Computed values

compound; case; method; remark; result
α-aluminum(III) oxide; complex formed by a C-for-O substitution and a C-for-Al substitution, minimum-energy configuration at every charge state; r2SCAN meta-GGA; not checked against measurements; relaxation volume of the defect with charge 0 3.0 Å^3
baddeleyite-type hafnium(IV) oxide; complex formed by a Ta-for-Hf substitution and a Lu-for-Hf substitution, minimum-energy configuration at every charge state; HSEsol; not checked against measurements; "relaxation volume in charge state -1 with the Fermi level at the valence band maximum 4.9 Å^3; charge-state -1 relaxation volume, Fermi level pinned to the conduction band edge 3.0 Å^3"